Simulation summary

Calculations on a 2D sheet of ZrSnS$_{2}$Se$_{2}$ [Cm] (1 layer) with rev-vdW-DF2 yield a density of states within about 0.2 eV of the Fermi energy of 0.152 states/eV per atom.
With DFT (PBE), we obtain for Ir$_{2}$B$_{3}$ [C2/m] a density of states within about 0.2 eV of the Fermi energy of 0.314 states/eV per atom.
With DFT (PBEsol), we obtain for a (110)-oriented surface of TiCoNiAl [P4mm] (8.3 Å film) a density of states within about 0.2 eV of the Fermi energy of 0.739 states/eV per atom.
With r2SCAN meta-GGA, we obtain for a (111) film of Au (about 12 Å thick, with Pt for the outermost Au) a density of states within about 0.2 eV of the Fermi energy of 0.439 states/eV per atom.